Within PBEsol, tetragonal Ag9Zn (space group P4/m) is found to have an E_form of 0.0 eV/atom. Within PBEsol, RbMoO3Cl (space group P21/m) (remark: doubtful: it relaxed to a cell whose proportions differ from the given one's by over 8%) is found to have an E_form of -1.8 eV/atom.